Calculated properties

Task: estimate the r²SCAN-L result for a substitutional Ta impurity at the Hf site in HfZr2Cu (space group P4/mmm, no. 123) (substituted fraction x = 1/8).
Answer: DOS within ~0.4 eV of EF 0.913 states/eV per atom